Computed values

bare Ti(0001), Cl atom (bonded to 3 Ti of the surface; one of 2 alike) of reacted HfCl4 (split into Cl2Hf (on Ti) and 2 × Cl (on Ti)), coverage 0.84 per nm² | r2SCAN+rVV10 (remark: other products may be lower) | min. Cl-Ti bond length (to surface) 2.48 Å | distance from Cl to the farthest surface Ti atom bonded to it 2.55 Å | height above the topmost non-hydrogen atom of the adsorbate-free surface 1.8 Å